DFT results

Sr$_3$LaTe$_4$ in No. 65 by r²SCAN+rVV10 → C$_{abs}$/V of a small sphere in water (400–700 nm) 1.6 μm²/μm³, C$_{abs}$/V of a small sphere in water (700–1350 nm) 10 μm²/μm³
Ba2Pd6CuGe in C2/m by r²SCAN → C$_{abs}$/V of a small sphere in water (400–700 nm) 17 μm²/μm³, C$_{abs}$/V of a small sphere in water (700–1350 nm) 5.3 μm²/μm³
Zr$_4$RhCu$_3$ in No. 166 by r²SCAN → C$_{abs}$/V of a small sphere in water (400–700 nm) 22 μm²/μm³, C$_{abs}$/V of a small sphere in water (700–1350 nm) 4.9 μm²/μm³
LaIrSi in No. 198 by r²SCAN → C$_{abs}$/V of a small sphere in water (400–700 nm) 15 μm²/μm³, C$_{abs}$/V of a small sphere in water (700–1350 nm) 4.3 μm²/μm³
MgPd$_3$Sn in No. 15 by r²SCAN → C$_{abs}$/V of a small sphere in water (400–700 nm) 31 μm²/μm³, C$_{abs}$/V of a small sphere in water (700–1350 nm) 4.8 μm²/μm³
Y4Mg3Ni2 in P2/m by r²SCAN → C$_{abs}$/V of a small sphere in water (400–700 nm) 22 μm²/μm³, C$_{abs}$/V of a small sphere in water (700–1350 nm) 6.8 μm²/μm³
Y$_4$Mg in No. 139 by r²SCAN → C$_{abs}$/V of a small sphere in water (400–700 nm) 20 μm²/μm³, C$_{abs}$/V of a small sphere in water (700–1350 nm) 7.0 μm²/μm³
Ti$_3$Nb$_2$B$_6$ in No. 65 by r²SCAN → C$_{abs}$/V of a small sphere in water (400–700 nm) 12 μm²/μm³, C$_{abs}$/V of a small sphere in water (700–1350 nm) 5.7 μm²/μm³
Sr$_2$Au$_6$ZnAl in No. 12 by r²SCAN → C$_{abs}$/V of a small sphere in water (400–700 nm) 27 μm²/μm³, C$_{abs}$/V of a small sphere in water (700–1350 nm) 4.5 μm²/μm³
SrCaGa$_2$Si$_2$ in No. 194 by r²SCAN → C$_{abs}$/V of a small sphere in water (400–700 nm) 14 μm²/μm³, C$_{abs}$/V of a small sphere in water (700–1350 nm) 7.0 μm²/μm³
Y$_3$Au$_7$Ga$_4$ in No. 12 by r²SCAN → C$_{abs}$/V of a small sphere in water (400–700 nm) 19 μm²/μm³, C$_{abs}$/V of a small sphere in water (700–1350 nm) 5.0 μm²/μm³
Mg$_3$Ir$_2$Cu in No. 65 by r²SCAN → C$_{abs}$/V of a small sphere in water (400–700 nm) 19 μm²/μm³, C$_{abs}$/V of a small sphere in water (700–1350 nm) 3.8 μm²/μm³